SnSi4Ge2C3 (Cm, no. 8) / HSE06 hybrid DFT / ΔEf 0.32 eV atom⁻¹
AgHgInSe3 (Cm, no. 8) / PET-OMat-S (machine-learned potential) / ΔEf -0.34 eV atom⁻¹